Calculated properties

Crystal & System & Method & Remark & Stable charge state across the GaN band gap [e] \\
\hline
Se-for-N substitution at a threefold N bonded to three Ga, close to the Al2O3-on-GaN(0001) interface & 1.2 Å from the Al2O3/N-face GaN(000-1) interface (interface 2), on the GaN side & r²SCAN & one site in one model; shallow levels aren't counted & 0.00 \\
near-interfacial nitrogen vacancy in the Si3N4/GaN(1-100) system & distance to interface 2 = 4.1 Å, in a-Si3N4, Si coordination number 3 & HSE & one site in one model; shallow levels aren't counted & 1 \\